Simulation summary

At the r2SCAN+rVV10 level, ScSeCl in Pmmn shows a magnetization M of 0.00 Bohr magnetons per atom.
At the r2SCAN meta-GGA level, Al3GaNb2Zr3 in P-3m1 (remark: the magnetic order is undecided) shows a magnetization M of 0.08 Bohr magnetons per atom.
According to rev-vdW-DF2, Na3CsO2 in R-3m has a magnetization M of 0.00 Bohr magnetons per atom.
According to r2SCAN+rVV10, Cs2LaIO6 in R-3m has a magnetization M of 0.00 Bohr magnetons per atom.
According to r2SCAN meta-GGA, PtCo2O5 in C2/c has a magnetization M of 0.00 Bohr magnetons per atom.
According to r2SCAN+U, MnSr4O5 in R-3m has a magnetization M of 0.00 Bohr magnetons per atom.
According to r2SCAN meta-GGA, Al3Hf3C5 in P6_3/mmc has a magnetization M of 0.00 Bohr magnetons per atom.
At the DFT (PBE) level, WRbF7 in R3 shows a magnetization M of 0.00 Bohr magnetons per atom.
According to r2SCAN+rVV10, KNb2Se4 in Pmm2 has a magnetization M of 0.09 Bohr magnetons per atom.
At the r2SCAN+U level, VRbF3 in Pm-3m shows a magnetization M of 0.00 Bohr magnetons per atom.
At the r2SCAN meta-GGA level, K3RbO2 in P4_2/mcm shows a magnetization M of 0.00 Bohr magnetons per atom.
At the r2SCAN meta-GGA level, Ru3Na6O10 in C2 (remark: the magnetic order is undecided) shows a magnetization M of 0.00 Bohr magnetons per atom.
At the DFT (PBE) level, gittinsite (ZrCaSi2O7) shows a magnetization M of 0.00 Bohr magnetons per atom.
According to HSE06 hybrid DFT, CuBaSeF in P4/nmm has a magnetization M of 0.00 Bohr magnetons per atom.
According to r2SCAN+rVV10, WLiNaCl6 in Pmmm has a magnetization M of 0.00 Bohr magnetons per atom.
According to r2SCAN meta-GGA, Yb3TlC in Pm-3m has a magnetization M of 0.42 Bohr magnetons per atom.